DFT results

Compound, Theory, Remark, Result
1L-antimonene supported on Fe(110), r2SCAN+rVV10, -, unrelaxed work of separation 1.67 J/m²; spacing 2.36 Å; work function of the contact 5.03 eV; change of vacuum level on adding the sheet -0.674 eV
Ti₂AlC(0001) (P6₃/mmc) contact on CaF₂(111) (Fm-3m), r2SCAN+rVV10 with HSE06 band edges, this method failed a lab check: a barrier's change between two metals on one substrate, electron barrier 2.12 eV; hole barrier 7.37 eV